Co2B (space group I4/mcm), (101) surface, 4.8 Å film by optB88-vdW → work function φ 4.82 eV
CdAs (space group Pbca) by PET-OMAD-S (machine-learned potential) → volume 23.3 Å³ per atom
gamma-Y2Si2O7 (space group No. 14), (010)-oriented surface, slab thickness = 16.2 Å by HSE06@PBE → ionization potential 7.74 eV
Pd2Au3 (space group C2/m) by EAM (force field) → lowest Γ-point phonon frequency excluding acoustic modes (imaginary reported as negative) 65.68 cm-1